r²SCAN run on ytterbium nickel germanide YbNi2Ge2 (I4/mmm) finished: interband ε2 at 3 eV = 10, interband ε2 at 5 eV = 7.0